Computed values

We ran r2SCAN on Ru$_{2}$Sr$_{3}$O$_{7}$(1 0 3) surface (I4/mmm) (outermost layer O, subsurface Sr and RuO) and found that its electron work function is 2.90 eV.